Computed values

F(ads) on the Ru (10-11) facet, 1.5 F atoms/nm², most stable site
functional: rev-vdW-DF2
remark: this method missed its lab check on pure metals
adsorption energy of F referenced to gaseous HF minus ½ H2, negative if exothermic: -0.60 eV

one Ne atom on free-standing graphene with a trivacancy
functional: HSE06-D3(BJ) on r²SCAN+rVV10 geometries
remark: r2SCAN+rVV10 missed its lab check on the few such cases measured
physisorption energy E_phys (negative if exothermic): -0.032 eV